Simulation summary

formula  case  method  remark  core-level Ru 3d5/2 binding-energy shift (relative to the substrate's own line) [eV]  initial-state part of the Ru 3d5/2 shift (relative to the substrate's own line) [eV]  final-state (screening) part of the Ru 3d5/2 shift (relative to the substrate's own line) [eV]
bare (110) face of RuAl  surface Ru atom (bonded to 6 Al and 4 Ru, and to 2 C and Co of the adsorbate; 0.3 Å above the adsorbate-free surface's top heavy atom) beside reacted CoCp2 (split into C10H8Co (on Ru) and 2 × H (on Ru)), adsorption density 1.00 nm⁻²  r2SCAN ΔSCF on r2SCAN+rVV10 geometries  its lab check passed, but had no case like this; other products may be lower  0.48  0.54  -0.06